DFT results

r2SCAN meta-GGA run on Ni₅Al₃ in No. 65, +2% biaxial strain in the (100) plane, other dimensions held finished: average DOS within approximately ±0.2 eV of the Fermi level = 0.510 states/eV per atom, strain energy = 11.08 meV/atom, direction-averaged in-plane stress σ_ip (positive for tension) = 7.275 GPa
HSE06 hybrid DFT run on HfTi4Mn in C2/m, -1.2% biaxial strain in the (001) plane finished: average DOS within approximately ±0.2 eV of the Fermi level = 0.446 states/eV per atom, strain energy = 4.575 meV/atom, direction-averaged in-plane stress σ_ip (positive for tension) = -3.730 GPa